According to r2SCAN, the 2p core orbital of titanium in A15 Ti₃Ir (#223) (reference: titanium, in space group 194) has a binding energy below the Fermi energy of 453.42 eV, a chemical shift of the core level of -0.38 eV, an initial-state core-level shift of -0.51 eV and a final-state screening contribution to the chemical shift of 0.13 eV. According to r2SCAN + SOC, holes in MgAl₂S₄ (#166) has a peak thermoelectric power factor per relaxation time at room temperature of 10 ×10¹⁰ W/(m K² s), a peak thermoelectric power factor per relaxation time at 600 K of 22 ×10¹⁰ W/(m K² s) and a peak thermoelectric power factor per relaxation time at 900 K of 36 ×10¹⁰ W/(m K² s). At the r2SCAN+rVV10 level, K₂ReI₆ (#14) (at 300 K) shows a lattice thermal conductivity along the a axis within a single 100 nm grain of 0.26 W/(m K), a phonon thermal conductivity in the b direction inside one 100 nm grain of 0.29 W/(m K) and a c-axis lattice thermal conductivity of a single 100 nm grain of 0.29 W/(m K). According to r2SCAN, BaBiO(BO₃) (#62) has a frequency-pressure slope of the highest phonon mode of 10.1 cm-1/GPa, a mode Grüneisen parameter γ(ω_max) of 0.39, a minimum phonon Gruneisen parameter with a low-frequency cutoff of 50 cm-1 of -0.57 and a bulk modulus of 51 GPa.